## VCl3, sheet, +1.5% biaxial strain in its plane
DFT-PBEsol results
vacuum work function: 5.72 eV